Within r²SCAN+rVV10, the (120) surface of Sb4Se5S (space group P21) (remark: perhaps lowered by a distortion) is found to have a surface energy of 0.4 J/m².
Within r²SCAN+rVV10, a (110) slab of Sn3As3P (space group I213) (remark: perhaps lowered by a distortion) is found to have a surface energy of 0.8 J/m².
Within DFT (r2SCAN), a (10-10) slab of Pb6SiO8 (space group P63mc) is found to have a surface energy of 0.2 J/m².
A (120) slab of ScZr2Rh2PtIn3 (space group Amm2) was studied in DFT (LDA), where its surface energy equals 1.6 J/m².
Within DFT (r2SCAN), a (01-1) slab of Pb4La4Ti7O24 (space group P1) is found to have a surface energy of 1.0 J/m².
The (20-1) surface of KTlMoO4 (space group C2/m) was studied in r²SCAN+rVV10, where its surface energy equals 0.2 J/m².
A (001) slab of MgCuSb (space group I-4c2) was studied in r²SCAN+rVV10, where its surface energy equals 0.7 J/m².
Within DFT (r2SCAN), a (151) slab of Sc2NbB5 (space group Cmcm) is found to have a surface energy of 2.6 J/m².